compound & symmetry & system & method & remark & surface energy [J/m2] \\
\hline
hexagonal ZnS(10-10) surface & - & - & r²SCAN & - & 0.50 \\
rhombohedral Hf$_2$AuAl$_3$(11-20) surface & R-3m, No. 166 & - & r²SCAN+rVV10 & - & 2.09 \\
GeSi2S6 & C2/c & (11-1) surface & r²SCAN & - & 0.17 \\
Sr2CuMnO3S & P4/nmm & (203) surface & r²SCAN & - & 0.83 \\
Sc3SeS2 & P63/mmc & (10-11) surface & PBEsol & - & 0.95 \\
tetragonal ordered Mg$_{0.25}$Cd$_{0.25}$Zn$_{0.5}$S(102) surface & I-42m, No. 121 & - & r²SCAN+rVV10 & - & 0.66 \\
tetragonal CaCu$_2$O$_4$(211) surface & I4$_1$/a, No. 88 & - & r²SCAN+U & may be polar & 1.40 \\
PdS2 & C2/c & (31-1) surface & r²SCAN & may be polar & 0.74 \\
Ba2CdTe3 & Pnma & (001) surface & r²SCAN+rVV10 & - & 0.44 \\
orthorhombic Pr$_2$Ir$_3$Al$_9$(001) surface & Cmcm, No. 63 & - & r²SCAN & - & 1.62 \\
rhombohedral Ni$_3$C(10-14) surface & - & spin-paired calculation & r²SCAN & - & 2.18 \\
tetragonal ZrMo$_7$(111) surface & P4/mmm, No. 123 & - & PBEsol & - & 3.16 \\